Computed values

Task: estimate the rev-vdW-DF2 result for the reaction SiHCl3* → SiCl3* + H* on Co/Si-terminated CoSi(100) precovered with 1.9 (EtCp) per nm² (supercell area of 1.56 nm²) (remark: this method missed its lab check on clean surfaces' barriers; it binds differently on the clean surface; the clean surface's cell may differ in width; the clean surface's value is doubtful).
Answer: energy of the transition state less that on the clean surface, both relative to the gas 1.03 eV

Q: What does rev-vdW-DF2 give for HCOOH* dissociation to CHOH* and O* on the Ru(0001) surface at a Cp precoverage of 1.3 nm⁻² (supercell area of 1.59 nm²) (remark: this method missed its lab check on clean surfaces' barriers; the clean surface's cell may differ in width)?
A: The energy of the transition state less that on the clean surface, both relative to the gas is 0.22 eV.